At the DFT-HSE06 level, S_As (site 4 of 4) in AlIn6P3As4 (space group Cm) (1 in every 12 substituted) shows a substitutional energy of -1.3 eV. According to SevenNet-0 (machine-learned potential), Pb_Tl (site 1 of 2) in Tl2LaRbI6 (space group R3) (1 in every 6 substituted) (remark: doubtful: it relaxed to a cell whose proportions differ from the given one's by over 8%) has a substitutional energy of 0.6 eV. At the TM level, As substituting for Ge in IrNiGe2Si2 (space group R-3m) (1 in 8) (remark: doubtful: it includes the strain energy of another functional's geometry) shows a substitutional energy of 0.1 eV. According to MACE-MPA-0 (machine-learned potential), Bi_Mg in In3TiMg2S8 (space group R-3m) (1 in every 4 substituted) has a substitutional energy of 3.1 eV. According to DFT-r2SCAN, Sr_Ba (5-fold site) in YBa2O3F (space group P4/nmm) (1 in every 8 substituted) has a substitutional energy of 0.1 eV. According to MACE-MPA-0 (machine-learned potential), Lu_La (site 1 of 4) in H-type lanthanum pyrosilicate (1 in every 8 substituted) has a substitutional energy of 0.6 eV. According to DFT-HSE06, Rh_Cu in chalcopyrite copper indium disulfide (space group I-42d) (1 in every 8 substituted) (remark: doubtful: the run may have ended in a false, metastable or unconverged electronic or spin state) has a substitutional energy of 1.7 eV. According to vdW-DF2, Ca_Ti in cubic titanium(IV) sulfide (space group Fd-3m) (1 in every 16 substituted) (remark: doubtful: it includes the strain energy of another functional's geometry) has a substitutional energy of 0.8 eV. At the DFT-r2SCAN level, Nb_Cu (site 1 of 2) in kesterite copper zinc tin selenide (1 in every 10 substituted) shows a substitutional energy of 1.3 eV. According to DFT-HSE06, Mn substituting for Ga in Ti2GaC MAX phase (space group P63/mmc) (1 in 8) has a substitutional energy of 1.6 eV. At the DFT-PBEsol level, Ru substituting for Pt in Pt2Al3 (space group P-3m1) (1 in 18) shows a substitutional energy of 1.3 eV. According to DFT-HSE06, Hf_Zr in MoZr2Ge2 (space group P4/mbm) (1 in every 12 substituted) has a substitutional energy of 0.2 eV. According to mBEEF, As substituting for Te (next to 1 Au and 2 Sb) in BaAuSbTe3 (space group P21/m) (1 in 12) has a substitutional energy of 0.4 eV. At the DFT-PBEsol level, Cl substituting for Se (site 3 of 3) in Li2Ta2Se3S (space group P3m1) (1 in 12) shows a substitutional energy of 1.2 eV. At the SevenNet-l3i5 (machine-learned potential) level, W substituting for Sc in Heusler ScPd2Sn (space group Fm-3m) (1 in 8) shows a substitutional energy of 3.7 eV. At the DFT-PBEsol level, Sb_Ge in FeB-type zirconium monogermanide (1 in every 16 substituted) shows a substitutional energy of 1.1 eV.